- the gas-phase dissociative ionization e⁻ + P2H4 → PH2PH + H⁺ + 2 e⁻, parent molecule: diphosphane: B2GP-PLYP-D3(BJ)//ωB97X-D3(BJ) (remark: not checked against measurements) thermochemical threshold energy at 0 K 16.81 eV
- gas-phase dissociative electron attachment e⁻ + LaCl2(NEtMe) → LaCl2 + NEtMe⁻: PBE0-D3(BJ)//ωB97X-D3(BJ) (remark: not checked against measurements) thermochemical threshold energy at 0 K 3.16 eV
- the gas-phase dissociative electron attachment e⁻ + Mo(CO)(PF3) → Mo(PF3)⁻ + CO: B2GP-PLYP-D3(BJ)//ωB97X-D3(BJ) (remark: not checked against measurements; a ground state's spin is unsure) thermochemical threshold energy at 0 K 1.23 eV
- gas-phase ion-pair formation e⁻ + TaF5(OMe2) → TaF4(OMe2)⁺ + F⁻ + e⁻: r²SCAN-D4//ωB97X-D3(BJ) (remark: not checked against measurements) thermochemical threshold energy at 0 K 9.25 eV
- electron attachment to an isolated B(GeH₃)Cl₂ molecule with dissociation into neutral BCl₂ and the GeH₃⁻ anion: PBE0-D3(BJ)//ωB97X-D3(BJ) (remark: not checked against measurements) thermochemical threshold energy at 0 K 1.80 eV
- the gas-phase dissociative ionization e⁻ + AlCl(OEt) → Al(OEt)⁺ + Cl + 2 e⁻: PBE0-D3(BJ)//ωB97X-D3(BJ) (remark: not checked against measurements) thermochemical threshold energy at 0 K 11.64 eV
- dissociative electron ionisation of isolated CF₃CH₂ to CF₃CH⁺ + H + 2e⁻ (cation rearranged), parent molecule: 2,2,2-trifluoroethyl radical: ωB97M-V//ωB97X-D3(BJ) (remark: not checked against measurements) thermochemical threshold energy at 0 K 12.29 eV
- gas-phase dissociative electron attachment e⁻ + Sn(OH)(OiPr) → Sn(OiPr)⁻ + OH: PBE0-D3(BJ)//ωB97X-D3(BJ) (remark: not checked against measurements) thermochemical threshold energy at 0 K 2.95 eV
- gas-phase dissociative electron attachment e⁻ + TiCpBr2 → TiBr2 + Cp⁻: r²SCAN-D4//ωB97X-D3(BJ) (remark: not checked against measurements) thermochemical threshold energy at 0 K 2.33 eV
- gas-phase dissociative ionization e⁻ + Co(CO)(NO)(SMe2) → Co(CO)(SMe2)⁺ + NO + 2 e⁻: r²SCAN-D4//ωB97X-D3(BJ) (remark: not checked against measurements) thermochemical threshold energy at 0 K 8.63 eV
- gas-phase dissociative electron attachment e⁻ + GeEtCl2 → GeCl2 + C2H5⁻: B2GP-PLYP-D3(BJ)//ωB97X-D3(BJ) (remark: not checked against measurements) thermochemical threshold energy at 0 K 1.51 eV
- gas-phase dissociative ionization e⁻ + Se(NEtMe)(OH) → Se(OH) + NEtMe⁺ (rearranged) + 2 e⁻: CCSD(T)//ωB97X-D3(BJ) (remark: not checked against measurements) thermochemical threshold energy at 0 K 7.53 eV
- Cl⁻ formation from gaseous BCl₂(PH₃) by electron-induced ion-pair dissociation, leaving BCl(PH₃)⁺: CCSD(T)//ωB97X-D3(BJ) (remark: not checked against measurements) thermochemical threshold energy at 0 K 7.70 eV
- Cl⁻ formation from gaseous TaCl₄(OH) by electron-induced ion-pair dissociation, leaving TaCl₃(OH)⁺: r²SCAN-D4//ωB97X-D3(BJ) (remark: not checked against measurements) thermochemical threshold energy at 0 K 7.00 eV
- the gas-phase dissociative electron attachment e⁻ + SiMe3(iBu) → SiMe2(iBu)⁻ + CH3: r²SCAN-D4//ωB97X-D3(BJ) (remark: not checked against measurements) thermochemical threshold energy at 0 K 2.79 eV
- gas-phase dissociative electron attachment e⁻ + Rh(iPr-amd)(CO) → Rh(CO)⁻ + iPr-amd, iPr-amd: N,N'-diisopropylacetamidinato: ωB97M-V//ωB97X-D3(BJ) (remark: not checked against measurements) thermochemical threshold energy at 0 K 2.29 eV
- the gas-phase ion-pair formation e⁻ + SiMeBr3 → SiBr3⁻ + CH3⁺ + e⁻: r²SCAN-D4//ωB97X-D3(BJ) (remark: not checked against measurements) thermochemical threshold energy at 0 K 10.75 eV
- the gas-phase dissociative ionization e⁻ + CoCl2(OH) → CoCl(OH)⁺ + Cl + 2 e⁻: ωB97M-V//ωB97X-D3(BJ) (remark: not checked against measurements) thermochemical threshold energy at 0 K 12.01 eV
- reaction Sb(NH₂)₂(g) + e⁻ → Sb(NH₂)⁺(g) + NH₂⁻(g) + e⁻: ωB97M-V//ωB97X-D3(BJ) (remark: not checked against measurements) thermochemical threshold energy at 0 K 9.26 eV
- gas-phase dissociative ionization e⁻ + Ru(allyl)(CO)2 → Ru(CO)2 + allyl⁺ + 2 e⁻: r²SCAN-D4//ωB97X-D3(BJ) (remark: not checked against measurements) thermochemical threshold energy at 0 K 11.33 eV
- dissociative attachment of a free electron to an isolated ReBr molecule producing Re and Br⁻: ωB97M-V//ωB97X-D3(BJ) (remark: not checked against measurements; a ground state's spin is unsure) thermochemical threshold energy at 0 K -0.91 eV
- F⁻ formation from gaseous PF₃ by electron-induced ion-pair dissociation, leaving PF₂⁺: B2GP-PLYP-D3(BJ)//ωB97X-D3(BJ) (remark: not checked against measurements) thermochemical threshold energy at 0 K 11.05 eV
- gas-phase ion-pair formation e⁻ + SnHMe2 → SnMe2⁺ + H⁻ + e⁻: r²SCAN-D4//ωB97X-D3(BJ) (remark: not checked against measurements) thermochemical threshold energy at 0 K 8.92 eV
- dissociative electron attachment to gas-phase POF₃ yielding F⁻ and POF₂: r²SCAN-D4//ωB97X-D3(BJ) (remark: not checked against measurements) thermochemical threshold energy at 0 K 2.59 eV
- dissociative electron attachment to gas-phase GaCl₂(PH₃) yielding Cl⁻ and GaCl(PH₃): r²SCAN-D4//ωB97X-D3(BJ) (remark: not checked against measurements) thermochemical threshold energy at 0 K -0.97 eV
- gas-phase dissociative ionization e⁻ + InEtCl → InEt⁺ + Cl + 2 e⁻: ωB97M-V//ωB97X-D3(BJ) (remark: not checked against measurements) thermochemical threshold energy at 0 K 9.86 eV
- gas-phase dissociative electron attachment e⁻ + WCl5(NHMe2) → WCl4(NHMe2)⁻ + Cl: ωB97M-V//ωB97X-D3(BJ) (remark: not checked against measurements; far from the other functionals) thermochemical threshold energy at 0 K 0.44 eV
- gas-phase dissociative ionization e⁻ + GaH3(NCMe) → GaH3⁺ (as loosely held pieces) + MeCN + 2 e⁻, NCMe: acetonitrile: ωB97M-V//ωB97X-D3(BJ) (remark: not checked against measurements) thermochemical threshold energy at 0 K 10.81 eV
- ionizing collision of an electron with a free LuI₂ molecule producing LuI + I⁺ + 2e: B2GP-PLYP-D3(BJ)//ωB97X-D3(BJ) (remark: not checked against measurements; includes a large, rough spin-orbit shift) thermochemical threshold energy at 0 K 13.27 eV
- the gas-phase ion-pair formation e⁻ + BMe3(AsH3) → BMe2(AsH3)⁺ + CH3⁻ + e⁻: B2GP-PLYP-D3(BJ)//ωB97X-D3(BJ) (remark: not checked against measurements) thermochemical threshold energy at 0 K 9.25 eV
- the gas-phase dissociative ionization e⁻ + IrOF2 → IrF2⁺ + O + 2 e⁻: ωB97M-V//ωB97X-D3(BJ) (remark: not checked against measurements) thermochemical threshold energy at 0 K 14.55 eV
- Cl⁻ formation from gaseous TaCl₅(OH₂) by electron-induced ion-pair dissociation, leaving TaCl₄(OH₂)⁺: B2GP-PLYP-D3(BJ)//ωB97X-D3(BJ) (remark: not checked against measurements) thermochemical threshold energy at 0 K 6.95 eV